Computed values

formula & space group & case & theory & remark & result \\
\hline
TiAlN2 & I41/amd & C migration by the interstitial mechanism, at rest C takes a site of N and pushes that atom out, in the slowest direction, along [001] & r2SCAN+rVV10 + harmonic transition-state theory on rescaled r2SCAN geometries and vibrations & not checked against measurements; most of the impurity would be trapped at vacancies, so a measured diffusivity would be lower & log₁₀[D(100 °C)/(m² s⁻¹)] -39.7; log₁₀[D(400 °C)/(m² s⁻¹)] -24.7; log₁₀[D(800 °C)/(m² s⁻¹)] -17.7; diffusion activation energy Q (from the slope of the Arrhenius plot at 400 °C) 2.50 eV; common logarithm of the diffusion frequency factor D₀ in m²/s at 400 °C -6.0 \\
tetragonal MoSi$_2$ & I4/mmm, tetragonal & vacancy-assisted La migration, on Si's site, paired with a vacancy of Si & RPBE on r2SCAN geometries & not checked against measurements; may not be converged with the cell's size & impurity–vacancy binding energy (positive if attractive) 2.24 eV \\